Ba2Zr3S8 (C2/m) (at 600 K) was studied in r²SCAN+rVV10, where its κ_L along a equals 1.1 W/(m K), its phonon thermal conductivity along b equals 1.2 W/(m K) and its κ_ph ∥ c equals 1.7 W/(m K).
Within HSE06 with spin–orbit coupling, holes in C10H8AgN3O2 (P2/c) is found to have a thermopower at room temperature for a doping level of 1e+18 cm⁻³ of 677 uV/K, a thermopower at room temperature for a doping level of 1e+19 cm⁻³ of 479 uV/K, a thermopower at room temperature for a doping level of 1e+20 cm⁻³ of 282 uV/K and a thermopower at room temperature for a doping level of 1e+21 cm⁻³ of 99 uV/K.